Simulation summary

| Formula | Space group | Case | Method | Result |
|---|---|---|---|---|
| Ta3NbSe2 | P4mm | - | Ziman's formula (on r2SCAN's electron-phonon coupling, with PBEsol's spin-orbit correction) | relative increase in electron-phonon resistivity with temperature at 300 K in r²SCAN (spin-orbit correction included, if any) 0.354 % per K |
| BaCu2O4 | I41/a | - | r2SCAN+U | V/N 13.3 Å3/atom |
| Ga4GeSb2Se | I-42m | - | perturbation theory (r2SCAN) | ε_∞ (AMSET input) 14.4 |
| HfMo2O8 | P-3m1 | - | HSE | calculated E_gap 4.79 eV |
| AgErMg | P-62m | - | r²SCAN | r2SCAN London penetration depth λ_L in the clean limit, including any SOC correction 59 nm; coherence length ξ of the defect-free superconductor from r2SCAN, with any correction for spin-orbit interaction 1453 nm; λ⟨ω²⟩ (r2SCAN, with any SOC correction) 72 meV²; electron-phonon-coupling-weighted log-average phonon energy 9.2 meV |
| orthorhombic Ge5Y3(0 1 0) surface | - | - | r²SCAN | γ_surf 0.82 J/m^2 |
| Rb6AlSb3 | P21/m | - | HSE | calculated E_gap 0.86 eV |
| LiNbO3-type ZnSnO3 | R3c | temperature: 300, mass of: Zn, mass: 24.3 | Boltzmann equation in r2SCAN, with Zn's mass set to 24.3 | directionally averaged κ_L at 300 K from the r2SCAN phonon BTE with one element's mass altered 9.68 W/(m·K); largest eigenvalue of κ_lat (r2SCAN, phonon BTE, T = 300 K, one element's mass altered) 10.44 W/(m·K); smallest principal component of the lattice thermal conductivity tensor at 300 K from the Boltzmann transport equation with r²SCAN and a modified mass for one element 9.30 W/(m·K); ratio of maximum to minimum directional lattice thermal conductivity at 300 K from the Boltzmann transport equation with r2SCAN and an altered atomic mass for one element 1.12; direction-averaged κ_L at 300 K without isotope scattering (r2SCAN phonon BTE, modified atomic mass for one element) 9.79 W/(m·K); mean phonon Γ/ω at 300 K (r2SCAN BTE, atomic mass of one species altered) 1.90 % |